Simulation summary

ZrPbTe in P4/nmm by MS0 => formation energy -0.60 eV per atom
L12 TaRh3 in Pm-3m, -1.2% uniaxial strain along [001] by hybrid DFT (HSE06) (remark: without LO-TO splitting) => highest zone-center phonon frequency 249 cm⁻¹
Ga6PAs4Sb in P3m1 by hybrid DFT (HSE06) => theoretical smallest direct gap 0.388 eV
TaNbMoSi6 in P2 by AM05 => theoretical band gap 0.00 eV
CoPS in Pmn21, +1% uniaxial strain along [100] by revTPSS => energy relative to the unstrained cell 0.924 meV/atom, uniaxial stress, positive in tension 2.283 GPa
Zr3TiV2C6 in P3m1 by hybrid DFT (HSE06) => theoretical band gap 0.00 eV
RbNaH2I4 in I222 by hybrid DFT (HSE06) => formation energy -0.81 eV per atom
CdMg3Se2STe in Cm by hybrid DFT (HSE06) => formation energy -1.17 eV per atom